At the DFT-r2SCAN level, CoAu5 (P4/mmm) (remark: without LO-TO splitting) shows a highest zone-center phonon of 207 cm-1. At the DFT-PBEsol level, tetragonal FeCoGa (I4mm, no. 107) (remark: without LO-TO splitting) shows a highest zone-center phonon of 278 cm-1. According to DFT-PBEsol, Fe4NiAl5 (P4/mmm) (remark: without LO-TO splitting) has a highest zone-center phonon of 370 cm-1. At the DFT-PBEsol level, tetragonal ScCoFeGe2 (I-4m2, no. 119) (remark: without LO-TO splitting) shows a highest zone-center phonon of 347 cm-1.